ZrCrAu₈ (space group P4/m, #83), on the lattice of ZrTiAu8 / DFT-r2SCAN / lowest optical phonon at the zone centre (negative if imaginary): 52.78 cm⁻¹
NbMoCN (space group R3m, #160), at 5 GPa / DFT-r2SCAN (remark: without LO-TO splitting) / highest zone-center phonon: 713 cm-1
Sc₂HfCu (space group P4/mmm, #123), +1% uniaxial strain along [001] / DFT-r2SCAN / lowest optical phonon at the zone centre (negative if imaginary): 102.3 cm⁻¹
Y3Lu5O4 (space group C2) / HSEsol / calculated band gap: 0.00 eV
YAlV₂O₈ (space group I4̄, #82) / AM05 / calculated band gap: 2.02 eV
AuAlSnS₄ (space group I4̄, #82) / DFT-HSE06 / lowest optical phonon at the zone centre (negative if imaginary): 20.76 cm⁻¹
Cs₂Sr₂PBi (space group P4mm, #99) / DFT-HSE06 / calculated band gap: 1.52 eV
Ti₂ZnPb (space group P4/mmm, #123), on the lattice of Ti2ZnGa / HSEsol / density of states within about 0.2 eV of the Fermi level: 0.414 states/eV per atom / mean Fermi velocity: 5.825 10⁵ m/s
Pd₃Ag₃Sn₂ (space group P6̄m2, #187) / DFT-PBEsol / lowest optical phonon at the zone centre (negative if imaginary): 35.94 cm⁻¹ / resistivity from phonons at 300 K (in the basal plane): 19.06 μΩ cm / resistivity from phonons at 300 K (along c): 10.02 μΩ cm / electron-phonon coupling constant λ: 0.323 / electrons' mean free path at 300 K: 8.934 nm
ZnCdAl₂Cl₈ (space group P1, #1) / r2SCAN+rVV10 / volume: 25.8 Å³/atom
Ba₉Te₂Se (space group C2/m, #12) / DFT-HSE06 / volume: 57.4 Å³/atom
MoCu2Au2 (space group P-3m1) / DFT-HSE06 / volume: 15.2 Å³/atom